Calculated properties

We ran DFT-PBEsol on a neutral Cl vacancy (site 1 of 2) in Ag2PbSnCl6 (R3) (30-atom cell, from the pure elements) and found that its energy of formation is 2.74 eV.

We ran DFT (r2SCAN) on Co replacing Cu (Co_{Cu}) in HfCuScSe4 (Imma) (1 in 4) and found that its energy of substitution is 0.59 eV.

We ran DFT (r2SCAN) on neutral Al on the Ag site (Al_{Ag}) (site 5 of 5) in AlZn3Ag12 (P4/mmm) (32-atom cell) and found that its density of states N(E) averaged over approximately EF ± 0.4 eV is 0.263 states/eV per atom.

When PbRh8Ge5Si2 (P1) (middle pair) is calculated with HISS (remark: doubtful: it includes the strain energy of another functional's geometry), the pair interaction energy E_int (negative values indicate attraction) is 0.114 eV.

When a neutral native F interstitial (F_{i}) in KBrF4 (potassium tetrafluorobromate(III)) (I4/mcm) (24-atom cell, from the pure elements) is calculated with DFT (LDA) (remark: doubtful: it includes the strain energy of another functional's geometry), the energy of formation is 0.00 eV.

We ran DFT (LDA) on AlBAs2(11-20) surface (R3m) (3.7 Å film) and found that its calculated smallest valence-to-conduction band gap at the same k-point is 1.189 eV.

When Al3CuPt4 (Fmmm) is calculated with DFT-PBEsol (remark: doubtful: it relaxed to a cell whose proportions differ from the given one's by over 8%), the density of states N(E) averaged over approximately EF ± 0.2 eV is 0.202 states/eV per atom, the arithmetic mean of the Voigt and Reuss shear moduli is 88.87 GPa, the Young's modulus E in the Hill approximation is 233.9 GPa, the elastic constant C11 is 308.1 GPa, the elastic constant C12 is 171.7 GPa and the elastic constant C13 is 165.2 GPa.

We ran DFT-PBEsol on N replacing C (N_{C}) in Sc2C (discandium carbide) (P-3m1) (1 in 9) and found that its energy of substitution is -2.72 eV.

When the (001) surface of NiAu2Sn4 (C2/m) (5.8 Å film) is calculated with r2SCAN+rVV10, the E_vac − EF is 4.68 eV.

We ran DFT (r2SCAN) on a neutral Cr-on-Nb antisite in NbCr (Pm-3m) (32-atom cell) and found that its average outward breathing displacement of the defect's nearest neighbours is -0.062 Å and its largest atomic shift in the host crystal is 0.062 Å.

We ran DFT-PBEsol on a (11-20) film of Y2CF2 (about 7 Å thick (on the ordered crystal's own axes), with Bi for the outermost Y) and found that its ionisation energy is 3.71 eV.

When InAgAuY(110) surface (F-43m) (9.7 Å film) is calculated with r2SCAN+rVV10, the surface energy γ is 1.27 J/m^2.

When Li replacing Cu (Li_{Cu}) in Al2CuCo (Fm-3m) (1 in 8) is calculated with BEEF-vdW, the density of states N(E) averaged over approximately EF ± 0.4 eV is 0.535 states/eV per atom.

When Zn4SSe3 (Cm) is calculated with hybrid DFT (HSE06), the mean atomic volume is 22.3 Å³ per atom.

We ran hybrid DFT (HSE06) on Ta2SrBa3O9 (P-3m1) and found that its calculated maximum gap around the Fermi energy is 4.968 eV and its calculated highest occupied to lowest unoccupied eigenvalue gap is 4.968 eV.

When neutral Au on the La site (Au_{La}) (17-fold site) in In3Au8La3 (P-1) (28-atom cell, from the pure elements) is calculated with DFT-PBEsol, the energy of formation is 3.42 eV.